DFT results

Q: What does r²SCAN-D4/SMD//B3LYP-D4 give for the solution-phase oxidation by HO2⁻ of the Si–Si linkage in SiF3–Si(SiH3)3 (a cluster mimicking silicon, with water as solvent) (stepwise oxidative pathway, 1 M etchant, 3 added explicit waters) (remark: this method missed its lab check)?
A: The Gibbs energy of the reactant complex relative to the separated reactants (25 °C) is 19.8 kJ/mol, the Gibbs energy of the intermediate relative to the separated reactants (adduct, 25 °C) is -63.0 kJ/mol, the Gibbs energy of the second transition state relative to the separated reactants (2 Si-O bonds form, Si-Si breaks, O-O breaks and 2 H transfers, 25 °C) is -67.8 kJ/mol and the Gibbs energy of the product complex relative to the separated reactants (25 °C) is -563.4 kJ/mol.

Task: estimate the PBE0-D3(BJ)/SMD//B3LYP-D4 result for the aqueous cleavage of the Si-C bond of Si(OH)3-CH2OH (a cluster model of a low-k film, as made or after a plasma) by OH⁻ (microsolvated by 3 extra waters, 1 mol/L etchant, associative route) (remark: this method missed its lab check).
Answer: Gibbs energy of the reactant complex relative to the separated reactants (25 °C) -11.3 kJ/mol, Gibbs energy of the first transition state relative to the separated reactants (Si-O forms, 25 °C) 38.5 kJ/mol, Gibbs energy of the intermediate relative to the separated reactants (adduct, 25 °C) 13.5 kJ/mol, Gibbs energy of the second transition state relative to the separated reactants (Si-C breaks and H transfer, 25 °C) 108.8 kJ/mol and Gibbs energy of the product complex relative to the separated reactants (25 °C) -121.4 kJ/mol

Task: estimate the ωB97M-V/C-PCM//B3LYP-D4 result for aqueous-phase Si–O bond scission by F⁻ in the SiF3-OGe(OH)3 model cluster for the oxide of SiGe (microsolvated by 3 extra waters, 1 mol/L etchant, associative route) (remark: this method missed its lab check).
Answer: Gibbs energy of the reactant complex relative to the separated reactants (25 °C) 2.6 kJ/mol, Gibbs energy of the first intermediate relative to the separated reactants (adduct, 25 °C) -53.0 kJ/mol, Gibbs energy of the second transition state relative to the separated reactants (Si-O forms, 25 °C) -32.0 kJ/mol, Gibbs energy of the second intermediate relative to the separated reactants (adduct, 25 °C) -37.0 kJ/mol, Gibbs energy of the third transition state relative to the separated reactants (3 H transfers, 25 °C) -3.2 kJ/mol and Gibbs energy of the third intermediate relative to the separated reactants (adduct, 25 °C) -21.6 kJ/mol

Q: What does PBE0-D3(BJ)/SMD//B3LYP-D4 give for H3PO4-facilitated water attack on cluster-modeled SiCN (Si(NH2)3-N(CH3)SiH3) with Si-N bond rupture in an aqueous medium (microsolvated by 3 extra waters, 1 mol/L etchant, associative route) (remark: this method missed its lab check)?
A: The Gibbs energy of the reactant complex relative to the separated reactants (25 °C) is -34.0 kJ/mol, the Gibbs energy of the first intermediate relative to the separated reactants (adduct, 25 °C) is -34.3 kJ/mol, the Gibbs energy of the second transition state relative to the separated reactants (2 H transfers, 25 °C) is -27.5 kJ/mol, the Gibbs energy of the second intermediate relative to the separated reactants (adduct, 25 °C) is -74.5 kJ/mol, the Gibbs energy of the third transition state relative to the separated reactants (2 H transfers, 25 °C) is -42.2 kJ/mol and the Gibbs energy of the third intermediate relative to the separated reactants (adduct, 25 °C) is -44.3 kJ/mol.

Q: What does r²SCAN-D4/SMD//B3LYP-D4 give for B–N bond cleavage in B(OH)2-NHSiH3 (a cluster model of SiBN) by HF together with H3O⁺ in aqueous solution (microsolvated by 3 additional H2O, c(preassociated etchant) = 1 mol/L, associative path) (remark: this method missed its lab check)?
A: The Gibbs energy of the reactant complex relative to the separated reactants (25 °C) is 29.8 kJ/mol, the Gibbs energy of the first transition state relative to the separated reactants (B-F forms and H transfer, 25 °C) is 36.9 kJ/mol, the Gibbs energy of the intermediate relative to the separated reactants (adduct, 25 °C) is -15.4 kJ/mol, the Gibbs energy of the second transition state relative to the separated reactants (B-N breaks, 25 °C) is 11.5 kJ/mol and the Gibbs energy of the product complex relative to the separated reactants (25 °C) is -29.9 kJ/mol.

Q: What does LC-ωPBE-D3(BJ)/SMD//B3LYP-D4 give for the aqueous cleavage of the Si-O bond of SiH(SiH3)2-OH (a cluster model of silicon) by HF2⁻ (3 further explicit waters, etchant at 1 mol/L, associative path) (remark: this method missed its lab check)?
A: The Gibbs energy of the reactant complex relative to the separated reactants (25 °C) is 24.0 kJ/mol, the Gibbs energy of the first transition state relative to the separated reactants (Si-F forms and 2 H transfers, 25 °C) is 59.2 kJ/mol, the Gibbs energy of the intermediate relative to the separated reactants (adduct, 25 °C) is 39.4 kJ/mol, the Gibbs energy of the second transition state relative to the separated reactants (Si-O breaks and 2 H transfers, 25 °C) is 48.1 kJ/mol and the Gibbs energy of the product complex relative to the separated reactants (25 °C) is 7.5 kJ/mol.

Task: estimate the PBE0-D3(BJ)/SMD//B3LYP-D4 result for the wet-etch step in which aqueous H2O2 breaks the Ge-O bond of the GeO2 cluster model Ge(OGeH3)(OH)2-OGeH3 while keeping its own O-O bond (microsolvated by 3 extra waters, 1 mol/L etchant, associative route) (remark: this method missed its lab check).
Answer: Gibbs energy of the reactant complex relative to the separated reactants (25 °C) 11.4 kJ/mol, Gibbs energy of the first transition state relative to the separated reactants (Ge-O forms and 3 H transfers, 25 °C) 73.2 kJ/mol, Gibbs energy of the first intermediate relative to the separated reactants (adduct, 25 °C) 40.1 kJ/mol, Gibbs energy of the second intermediate relative to the separated reactants (adduct, 25 °C) 40.7 kJ/mol, Gibbs energy of the second transition state relative to the separated reactants (Ge-O breaks, 25 °C) 52.0 kJ/mol and Gibbs energy of the product complex relative to the separated reactants (25 °C) 38.7 kJ/mol

Task: estimate the ωB97M-V/SMD//B3LYP-D4 result for the aqueous cleavage of the Si-O bond of Si(OH)3-OAs(OH)2 (a cluster model of arsenic-doped oxide) by H3PO4 (3 further explicit waters, etchant at 1 mol/L, associative path) (remark: this method missed its lab check).
Answer: Gibbs energy of the reactant complex relative to the separated reactants (25 °C) 18.5 kJ/mol, Gibbs energy of the first transition state relative to the separated reactants (Si-O forms, 25 °C) 62.5 kJ/mol, Gibbs energy of the first intermediate relative to the separated reactants (adduct, 25 °C) 54.0 kJ/mol, Gibbs energy of the second intermediate relative to the separated reactants (adduct, 25 °C) 59.2 kJ/mol, Gibbs energy of the third transition state relative to the separated reactants (Si-O breaks, 25 °C) 63.7 kJ/mol and Gibbs energy of the product complex relative to the separated reactants (25 °C) 12.2 kJ/mol

Q: What does LC-ωPBE-D3(BJ)/SMD//B3LYP-D4 give for Si–O bond cleavage by H3PO4 in the low-k organosilicate cluster model Si(CH3)(OH)2-OSiH3 in aqueous solution (microsolvated by 3 extra waters, 1 mol/L etchant, associative route) (remark: this method missed its lab check)?
A: The Gibbs energy of the reactant complex relative to the separated reactants (25 °C) is 21.8 kJ/mol, the Gibbs energy of the first transition state relative to the separated reactants (Si-O forms, 25 °C) is 76.4 kJ/mol, the Gibbs energy of the intermediate relative to the separated reactants (adduct, 25 °C) is 70.0 kJ/mol, the Gibbs energy of the second transition state relative to the separated reactants (Si-O breaks and H transfer, 25 °C) is 83.1 kJ/mol and the Gibbs energy of the product complex relative to the separated reactants (25 °C) is 21.5 kJ/mol.

Task: estimate the LC-ωPBE-D3(BJ)/SMD//B3LYP-D4 result for the aqueous GeHF2-SiH3 + OH⁻ reaction (Ge–Si cleavage, SiGe cluster model) (microsolvated by 3 extra waters, 1 mol/L etchant, associative route) (remark: this method missed its lab check).
Answer: Gibbs energy of the reactant complex relative to the separated reactants (25 °C) 35.6 kJ/mol, Gibbs energy of the first intermediate relative to the separated reactants (adduct, 25 °C) -45.3 kJ/mol, Gibbs energy of the second intermediate relative to the separated reactants (with the bond broken and a new group on the center, 25 °C) 93.4 kJ/mol and Gibbs energy of the product complex relative to the separated reactants (25 °C) -73.5 kJ/mol

Task: estimate the ωB97M-V/C-PCM//B3LYP-D4 result for the aqueous cleavage of the Si-O bond of Si(OSiH3)2F-OSiH3 (a cluster model of SiO2) by water (helped by NH4⁺) (microsolvated by 3 extra waters, 1 mol/L etchant, associative route) (remark: this method missed its lab check).
Answer: Gibbs energy of the reactant complex relative to the separated reactants (25 °C) 42.3 kJ/mol, Gibbs energy of the first transition state relative to the separated reactants (Si-O forms, 25 °C) 59.8 kJ/mol, Gibbs energy of the first intermediate relative to the separated reactants (adduct, 25 °C) 53.5 kJ/mol, Gibbs energy of the second intermediate relative to the separated reactants (adduct, 25 °C) 81.7 kJ/mol, Gibbs energy of the third intermediate relative to the separated reactants (adduct, 25 °C) 72.3 kJ/mol and Gibbs energy of the product complex relative to the separated reactants (25 °C) 42.8 kJ/mol

Task: estimate the r²SCAN-D4/SMD//B3LYP-D4 result for the cleavage of the Si–N bond of Si(NH2)2-NH in cyclic Si(NH2)2NH(SiH2NH), a cluster model for silicon nitride, by aqueous OH⁻ (microsolvated by 3 extra waters, 1 mol/L etchant, associative route) (remark: this method missed its lab check).
Answer: Gibbs energy of the reactant complex relative to the separated reactants (25 °C) 26.0 kJ/mol, Gibbs energy of the first transition state relative to the separated reactants (Si-O forms and H transfer, 25 °C) 51.4 kJ/mol, Gibbs energy of the intermediate relative to the separated reactants (adduct, 25 °C) 4.9 kJ/mol, Gibbs energy of the second transition state relative to the separated reactants (Si-N breaks and H transfer, 25 °C) 3.8 kJ/mol and Gibbs energy of the product complex relative to the separated reactants (25 °C) -92.7 kJ/mol